Calculated properties

| Formula | Case | Method | Remark | Result |
|---|---|---|---|---|
| gaseous SiH(OH)2⁻ | singlet, anion of: hydridodihydroxosilicon | ωB97X-D3(BJ) | - | Si–H distance (center to ligand) 1.559 Å; shortest Si–O bond length (central atom to ligand) 1.743 Å; largest Si–O separation between centre and ligand 1.757 Å; minimum H-Si-O angle 93 degrees; widest angle at silicon between Si–H and Si–O bonds 98 degrees; ∠O–Si–O 101 degrees |
| an intermediate of the gas-phase oxidative addition RhCl(CO) + SiH4 → RhH(SiH3)Cl(CO) | triplet, with both the old and the new bonds, off the path | ωB97X-D3(BJ) | - | Si–H separation for the bond that undergoes scission in the reaction 1.56 Å; MBO(Si–H) for the bond broken during the reaction 0.74; Rh–Si separation for the bond created by the reaction 2.40 Å; MBO of the Rh–Si bond that forms in the reaction 0.53; Rh–H separation for the bond created by the reaction 1.93 Å; MBO of the Rh–H bond that forms in the reaction 0.25 |
| second transition state in the aqueous cleavage of the Si-H bond of Si(AsH2)(SiH3)(OH)-H (a cluster model of silicon with arsenic) by HF | 3 further explicit waters, etchant at 1 mol/L, associative path; at this point: Si-H breaks and H transfer | B3LYP-D4/C-PCM | - | r(Si–H_leaving) 1.767 Å; magnitude of the imaginary vibrational frequency 969 cm⁻¹ |
| second transition state in the aqueous cleavage of the Si-H bond of Si(GeH3)3-H (a cluster model of SiGe) by water | 3 further explicit waters, in pure water, associative path; at this point: Si-H breaks and 2 H transfers | B3LYP-D4/C-PCM | - | r(Si–H_leaving) 1.750 Å; magnitude of the imaginary vibrational frequency 902 cm⁻¹ |
| SiH(GeH₃)₂-H in aqueous solution | reactant state, dash marks the bond to be attacked | B3LYP-D4/C-PCM | - | r(Si–H_leaving) 1.488 Å |
| transition state of the gas-phase protolysis SiH3N(CH3)2 + HCOOH → SiH2(N(CH3)2)(OCHO) + H2 | S = 0 pathway | ωB97X-D3(BJ) | - | Si-H distance (breaking bond) 1.75 Å; breaking-bond Si-H MBO 0.42; H-O distance (breaking bond) 1.33 Å; breaking-bond H-O MBO 0.32; interatomic distance R(Si-O) of the incipient bond 1.93 Å; Mayer bond order of the incipient Si···O bond 0.64 |
| intermediate in the aqueous cleavage of the Si-H bond of Si(GeH3)(SiH3)2-H (a cluster model of SiGe) by F⁻ | 3 further explicit waters, etchant at 1 mol/L, associative path; at this point: adduct | B3LYP-D4/C-PCM | - | r(Si–H_leaving) 1.488 Å; interatomic distance between Si and F in the new bond 1.904 Å; angle θ between the newly formed bond and the bond to the leaving group (LG) 87 degrees |
| gaseous SiH2(OMe)2⁺ | doublet, cation of: dimethoxysilane | ωB97X-D3(BJ) | - | Si–H distance (center to ligand) 1.476 Å; shortest Si–O bond length (central atom to ligand) 1.588 Å; largest Si–O separation between centre and ligand 1.787 Å; ∠H–Si–H 118 degrees; minimum H-Si-O angle 95 degrees; widest angle at silicon between Si–H and Si–O bonds 117 degrees |
| second intermediate in the aqueous cleavage of the Si-H bond of Si(GeH3)2(SiH3)-H (a cluster model of SiGe) by OH⁻ | 3 further explicit waters, etchant at 1 mol/L, associative path; at this point: with the bond broken and a new group on the center | B3LYP-D4/C-PCM | - | r(Si–H_leaving) 3.412 Å; interatomic distance between Si and O in the new bond 1.660 Å; angle θ between the newly formed bond and the bond to the leaving group (LG) 37 degrees |
| gaseous SiH3I | name: iodosilane | ωB97X-D3(BJ) | - | Si–H distance (center to ligand) 1.477 Å; Si–I interatomic distance 2.422 Å; ∠H–Si–H 110 degrees; minimum H-Si-I angle 108 degrees; widest angle at silicon between Si–H and Si–I bonds 109 degrees |
| the first intermediate in the aqueous cleavage of the Si-H bond of Si(GeH3)2(OH)-H (a cluster model of SiGe) by OH⁻ | 3 further explicit waters, etchant at 1 mol/L, associative path; at this point: adduct | B3LYP-D4/C-PCM | - | r(Si–H_leaving) 1.498 Å |
| intermediate in the aqueous cleavage of the Si-H bond of Si(GeH3)(SiH3)(OH)-H (a cluster model of SiGe) by HF2⁻ | 3 further explicit waters, etchant at 1 mol/L, associative path; at this point: adduct | B3LYP-D4/C-PCM | - | r(Si–H_leaving) 1.487 Å; interatomic distance between Si and F in the new bond 1.792 Å; angle θ between the newly formed bond and the bond to the leaving group (LG) 90 degrees |
| the third transition state in the aqueous oxidation of the Si-H bond of SiH2F-H by H2O2 | 3 further explicit waters, etchant at 1 mol/L, multistep oxidation; at this point: Si-O forms, H-O forms, Si-H breaks and O-O breaks | B3LYP-D4/C-PCM | - | r(Si–H_leaving) 1.563 Å; magnitude of the imaginary vibrational frequency 628 cm⁻¹; silicon–oxygen separation along the forming bond 2.928 Å; entering group–reaction centre–leaving group angle 93 degrees |
| gaseous SiH(NEt2)⁺ | doublet, cation of: (diethylamido)hydridosilicon | ωB97X-D3(BJ) | - | Si–H distance (center to ligand) 1.495 Å; Si–N interatomic distance 1.642 Å; H–Si–N valence angle 115 degrees |
| gaseous SiH3Me | - | PBE0-D3(BJ) | - | central-atom-to-ligand Si-H distance 1.487 Å; central-atom-to-ligand Si-C distance 1.870 Å; q_IAO of the central Si 0.65 e; net Bader charge on the Si center 2.72 e |
| gaseous SiHClBrI⁻ | doublet, anion of: bromochloroiodosilane | ωB97X-D3(BJ) | - | Si–H interatomic distance 1.487 Å; Si–Cl interatomic distance 2.113 Å; Si–Br interatomic distance 2.407 Å; Si–I interatomic distance 2.697 Å; Br–Si–Cl valence angle 101 degrees; Br–Si–H valence angle 96 degrees |
| transition state in the aqueous cleavage of the Si-H bond of SiH3-H by water | 3 further explicit waters, in pure water, direct path with no adduct; at this point: Si-O forms, Si-H breaks and 4 H transfers | B3LYP-D4/C-PCM | - | r(Si–H_leaving) 1.655 Å; magnitude of the imaginary vibrational frequency 536 cm⁻¹; silicon–oxygen separation along the forming bond 1.826 Å; entering group–reaction centre–leaving group angle 174 degrees |
| bimolecular gas-phase exchange SiHCl₃ + Al(CH₃)₃ → SiCl₃CH₃ + AlH(CH₃)₂ | - | ωB97X-D3(BJ) | - | R_Si–H (reacting bond in reactant 1) 1.47 Å; MBO(Si–H) for the reacting bond in the first reactant 0.94; q_Hirshfeld(Si) in the first reactant 0.35 e; separation between the Al and C atoms of the second reactant's reacting bond 1.96 Å; MBO of the reacting Al–C bond in reactant 2 1.05; Hirshfeld charge at the Al center of the second reactant 0.59 e |
| first transition state in the aqueous cleavage of the Si-H bond of Si(GeH3)3-H (a cluster model of SiGe) by F⁻ | 3 further explicit waters, etchant at 1 mol/L, associative path; at this point: Si-F forms | B3LYP-D4/C-PCM | - | r(Si–H_leaving) 1.483 Å; magnitude of the imaginary vibrational frequency 97 cm⁻¹; silicon–fluorine separation along the forming bond 2.253 Å; entering group–reaction centre–leaving group angle 80 degrees |
| gaseous i-Si4H10⁻ | doublet, anion of: isotetrasilane | ωB97X-D3(BJ) | - | Si–H distance (center to ligand) 1.509 Å; shortest Si-Si distance (center to ligand) 2.326 Å; longest Si-Si distance (center to ligand) 2.433 Å; smallest H-Si-Si angle (at the central atom) 99 degrees; largest H-Si-Si angle (at the central atom) 104 degrees; smallest Si-Si-Si angle (at the central atom) 96 degrees |
| second transition state in the aqueous cleavage of the Si-H bond of SiH(SiH3)2-H (a cluster model of silicon) by water | 3 further explicit waters, in pure water, associative path; at this point: Si-H breaks and 2 H transfers | B3LYP-D4/C-PCM | - | r(Si–H_leaving) 1.691 Å; magnitude of the imaginary vibrational frequency 481 cm⁻¹ |
| gaseous SiHClBr⁺ | singlet, cation of: bromochlorosilyl radical | ωB97X-D3(BJ) | - | Si–H interatomic distance 1.463 Å; Si–Cl interatomic distance 1.947 Å; Si–Br interatomic distance 2.092 Å; Br–Si–Cl valence angle 121 degrees; Br–Si–H valence angle 121 degrees; Cl–Si–H valence angle 118 degrees |
| gas-phase O + SiH₃N(CH₃)₂ abstraction product complex before dissociation into SiH₂N(CH₃)₂ and OH | triplet state | ωB97X-D3(BJ) | - | Si–H separation for the bond that undergoes scission in the reaction 2.88 Å; MBO(Si–H) for the bond broken during the reaction 0.00; O–H separation for the bond created by the reaction 0.99 Å; MBO of the O–H bond that forms in the reaction 0.95 |
| product complex of the gas-phase ligand exchange SiH3N(CH3)2 + Zn(C2H5)2 → SiH2(CH2CH3)(N(CH3)2) + ZnH(C2H5) | S = 0 | ωB97X-D3(BJ) | - | Si–H separation for the bond that undergoes scission in the reaction 3.30 Å; MBO(Si–H) for the bond broken during the reaction 0.00; Zn–C separation for the bond that undergoes scission in the reaction 3.78 Å; MBO(Zn–C) for the bond broken during the reaction 0.00; Si–C separation for the bond created by the reaction 1.87 Å; MBO of the Si–C bond that forms in the reaction 1.09 |
| gaseous SiH2ClBr⁻ | doublet, anion of: bromochlorosilane | ωB97X-D3(BJ) | - | Si–H distance (center to ligand) 1.489 Å; Si–Cl interatomic distance 2.265 Å; Si–Br interatomic distance 2.507 Å; Br–Si–Cl valence angle 163 degrees; Br–Si–H valence angle 94 degrees; Cl–Si–H valence angle 96 degrees |
| the gas-phase oxidative addition CuI + SiH2Cl2 → CuH(SiHCl2)I | - | ωB97X-D3(BJ) | a species has a lower, rearranged form; a species is a high-lying triplet, not what would really form | Si–H distance in the product (broken bond) 3.90 Å; Mayer bond order (MBO) of the cleaved Si–H bond in the product 0.02; length of the new copper–silicon bond in the reaction product 2.43 Å; MBO of the newly formed Cu–Si bond in the product 0.51; length of the new copper–hydrogen bond in the reaction product 1.52 Å; MBO of the newly formed Cu–H bond in the product 0.74 |
| fourth transition state in the aqueous oxidation of the Si-H bond of Si(NH2)3-H (a cluster model of hydrogen-rich nitride or polysilazane) by H2O2 | 3 further explicit waters, etchant at 1 mol/L, multistep oxidation; at this point: 2 H transfers | B3LYP-D4/C-PCM | - | r(Si–H_leaving) 1.503 Å; magnitude of the imaginary vibrational frequency 562 cm⁻¹ |
| TS(IrH(CO)₄ + Si₂H₆ → Ir(SiH₃)(CO)₄ + SiH₄, gas-phase silylation) | S = 0 pathway | ωB97X-D3(BJ) | - | interatomic distance R(Si-H) of the incipient bond 2.09 Å; Mayer bond order of the incipient Si···H bond 0.16 |
| the gas-phase ligand exchange SiHCl3 + Al(C2H5)3 → SiCl3CH2CH3 + AlH(C2H5)2 | - | ωB97X-D3(BJ) | - | R_Si–H (reacting bond in reactant 1) 1.47 Å; MBO(Si–H) for the reacting bond in the first reactant 0.94; q_Hirshfeld(Si) in the first reactant 0.35 e; separation between the Al and C atoms of the second reactant's reacting bond 1.96 Å; MBO of the reacting Al–C bond in reactant 2 1.03; Hirshfeld charge at the Al center of the second reactant 0.57 e |
| gaseous SiH2I2 | name: diiodosilane | ωB97X-D3(BJ) | - | Si–H distance (center to ligand) 1.473 Å; Si–I distance (center to ligand) 2.410 Å; ∠H–Si–H 112 degrees; H–Si–I valence angle 109 degrees; ∠I–Si–I 111 degrees |
| third transition state in the aqueous cleavage of the Si-H bond of Si(GeH3)F2-H (a cluster model of SiGe) by OH⁻ | 3 further explicit waters, etchant at 1 mol/L, associative path; at this point: 2 H transfers | B3LYP-D4/C-PCM | - | r(Si–H_leaving) 4.575 Å; magnitude of the imaginary vibrational frequency 985 cm⁻¹ |
| gaseous SiH2(NHtBu)2 | - | PBE0-D3(BJ) | - | central-atom-to-ligand Si-H distance 1.486 Å; central-atom-to-ligand Si-N distance 1.719 Å; q_IAO of the central Si 1.02 e; net Bader charge on the Si center 2.96 e |